First-principles data

crystal  symmetry  system  theory  result
rhombohedral ordered In0.5Al0.5P  No. 160  biaxially strained by +1% in the (0001) plane  r2SCAN meta-GGA  hole mass (harmonic mean over directions) 0.333 m_e
rhombohedral NbCo3Li2O8  No. 166  -  DFT (PBEsol)  formation energy -1.8 eV per atom
orthorhombic HfNb2Si6  No. 21  -  PET-OMat-S (machine-learned potential)  shear modulus (Hill average) 115.7 GPa; Young's modulus (Hill average) 279.9 GPa
hexagonal MoZrP  No. 189  biaxially strained by +1.6% in the (0001) plane  optB88-vdW  density of states at the Fermi level 0.418 states/eV per atom
orthorhombic SnHfGe2O8  No. 35  biaxially strained by +0.75% in the (001) plane  DFT (PBEsol)  volume 11 Å³ per atom
Nb2AsP  Imm2  +4.5% shear strain between [010] and [100]  DFT (PBE)  calculated band gap 0.0 eV
rhombohedral HgPbSeTe  No. 160  -  PET-OMat-S (machine-learned potential)  elastic constant C11 36.89 GPa; elastic constant C12 27.92 GPa; elastic constant C13 26.60 GPa; elastic constant C33 36.14 GPa; elastic constant C44 -0.86 GPa
CoMnO3  R-3  -  DFT-LDA  calculated band gap 0.0 eV